Simulation summary

- Sr2CrNbO6 in C2/m, at 4 GPa: HSE06 (remark: not the ground state; without LO-TO splitting) highest zone-center phonon frequency 879 cm⁻¹
- Rb2AgRhF6 in Fm-3m: PBEsol (remark: without LO-TO splitting) highest zone-center phonon frequency 504 cm⁻¹